DFT results

A (102) slab of CuGa4PtSc2 (Amm2) (a half layer of Sc termination above 2 Ga) was studied in DFT-r2SCAN, where its work function equals 4.20 eV.
A (10-14) slab of C2NbTi (R-3m) (C2NbTi termination above C2NbTi) was studied in DFT-r2SCAN, where its work function equals 3.83 eV.
Within DFT-r2SCAN, a (11-21) slab of GeHfRu (P-62m) (RuGe termination above Hf) is found to have a work function of 4.54 eV.
A (11-21) slab of Ag3Al2La (P6/mmm) (LaAg2Al2 termination above Ag) was studied in DFT-r2SCAN, where its work function equals 3.65 eV.
Within DFT-r2SCAN, a (111) slab of FeRu2Sn (Fm-3m) (Sn termination above Ru) is found to have a work function of 4.78 eV.
The (100) surface of Y2IrPtIn4 (Amm2) (ending in half a plane of In over In and YIr) was studied in DFT-r2SCAN, where its work function equals 4.29 eV.
Within DFT-r2SCAN, a (31-4) slab of Br3C6Ce5 (C2/m) (2 Ce termination above CeC6Br3) is found to have a work function of 2.68 eV.
A (100) slab of AlBa3O (Pm-3m) (BaAl termination above Ba2O) was studied in r2SCAN+rVV10, where its work function equals 2.66 eV.
A (0001) slab of silver indium selenide (AgInSe2) (P3m1) (Se termination above In) was studied in r2SCAN+rVV10, where its work function equals 4.77 eV.
A (001) slab of Au4GeLa2Si3 (P-4m2) (Au termination above GeSi) was studied in DFT-r2SCAN, where its work function equals 4.68 eV.
Within DFT-r2SCAN, a (100) slab of Al3C4Y5 (P4/mbm) (C termination above C and Al) is found to have a work function of 3.39 eV.
Within DFT-r2SCAN, a (001) slab of Al3Ca8 (P-1) (2 Ca termination above Ca) is found to have a work function of 2.62 eV.
The (10-10) surface of Ba2Mg12Sn7 (P-3) (ending in Mg over MgSn) was studied in DFT-r2SCAN, where its work function equals 3.85 eV.
Within DFT-r2SCAN, a (10-10) slab of CaMg6Sc (P-6m2) (Sc termination above Mg) is found to have a work function of 3.54 eV.
Within DFT-r2SCAN, the (101) surface of Ca2Cu6P5 (I4/mmm) (ending in Cu over P, P, Cu and Ca) is found to have a work function of 4.19 eV.
A (100) slab of Cu7Si (Fm-3m) (4 Cu termination above Cu3Si) was studied in DFT-r2SCAN, where its work function equals 4.55 eV.
Within DFT-r2SCAN, a (111) slab of Hf3NZn3 (Fd-3m) (3 Zn termination above 3 Hf) is found to have a work function of 4.19 eV.
A (100) slab of CoPd8 (I4/mmm) (a half layer of CoPd2 termination above 3 Pd) was studied in DFT-r2SCAN, where its work function equals 4.77 eV.
A (001) slab of Au3Ca5 (I4/mcm) (2 Ca termination above CaAu2) was studied in DFT-r2SCAN, where its work function equals 2.90 eV.
A (100) slab of Ag4Pr3Sn4 (Immm) (Ag4Pr3Sn4 termination above Ag4Pr3Sn4) was studied in DFT-r2SCAN, where its work function equals 3.94 eV.
A (100) slab of B6Co21Ga2 (Fm-3m) (4 Co termination above 4 Co and Co5B4) was studied in DFT-r2SCAN, where its work function equals 4.50 eV.
Within DFT-r2SCAN, a (100) slab of IrSiTa (Pnma) (Ir termination above Si) is found to have a work function of 4.92 eV.
Within DFT-r2SCAN, a (10-11) slab of Ir3Sc4Zn (R-3m) (Zn termination above Sc) is found to have a work function of 3.53 eV.
A (112) slab of Al2CaZn2 (I4/mmm) (Zn termination above CaAl2) was studied in DFT-r2SCAN, where its work function equals 3.86 eV.
A (010) slab of PdY3 (Pnma) (Y termination above YPd) was studied in DFT-r2SCAN, where its work function equals 2.89 eV.
Within DFT-r2SCAN, a (101) slab of Sc11Si10 (I4/mmm) (2 Sc termination above 2 Si) is found to have a work function of 3.35 eV.
The (0001) surface of Sc3C (R-3m) (ending in half a plane of C over Sc) was studied in DFT-r2SCAN, where its work function equals 3.90 eV.
A (210) slab of rock-salt manganese mononitride (Fm-3m) (a half layer of MnN termination above MnN) was studied in DFT-r2SCAN, where its work function equals 3.93 eV.
A (110) slab of Cu2Ho2In (P4/mbm) (a half layer of In termination above Ho) was studied in DFT-r2SCAN, where its work function equals 3.90 eV.
A (0001) slab of Hf4N5Sc (R-3m) (a half layer of Sc termination above N) was studied in DFT-r2SCAN, where its work function equals 3.64 eV.
Within DFT-r2SCAN, the (010) surface of TiV15O24 (P1) (ending in half a plane of O over half a plane of V, half a plane of O, 2 O and TiV) is found to have a work function of 4.40 eV.
Within DFT-r2SCAN, a (107) slab of Ge4La3Ni4 (Immm) (Ni termination above Ni and 2 Ge) is found to have a work function of 3.47 eV.